First-principles data

Mn3Ir, (0001)-oriented slab, approximately 8 Å thick, with Al on the outermost Mn sites | PBEsol | density of states within about 0.2 eV of the Fermi energy 0.938 states/eV per atom
HfZrTiN3(010) slab (Imm2, No. 44), 9.0 Å thick film | r2SCAN+rVV10 (remark: doubtful) | density of states within about 0.2 eV of the Fermi energy 0.441 states/eV per atom
Mo (Im-3m), (110) surface, 11.0 Å film | PBE | density of states within about 0.2 eV of the Fermi energy 0.808 states/eV per atom
Ta2PdS6 (C2/m, No. 12), 2D slab, 1 layer thick | rSCAN | density of states within about 0.2 eV of the Fermi energy 0.118 states/eV per atom
MnPd4Zn (P21/m), (010) surface, 8.3 Å film | r2SCAN (remark: not the ground state) | density of states within about 0.2 eV of the Fermi energy 0.288 states/eV per atom | largest on-site spin moment 4.282 Bohr magnetons
delafossite PdCoO2(11-20) slab, 4.2 Å thick film | PBEsol | density of states within about 0.2 eV of the Fermi energy 0.882 states/eV per atom
TiNbN2 (I41/amd, No. 141) | PBE | density of states within about 0.2 eV of the Fermi energy 0.477 states/eV per atom
MoAl5 (P6322), (10-10) surface, 8.5 Å film | r2SCAN | density of states within about 0.2 eV of the Fermi energy 0.496 states/eV per atom